crystal & case & functional & remark & (+2/0) charge transition level above the VBM of monolayer WSe$_{2}$ [eV] \\
\hline
O vacancy near the interface of an amorphous Al$_{2}$O$_{3}$ layer on a WSe$_{2}$ monolayer & 1.7 Å deep in a-Al$_{2}$O$_{3}$, measured from interface 1 & HISS & one site in one model; a lower structure may be missing; the same calculation in HSE06 missed its lab check & 0.23 \\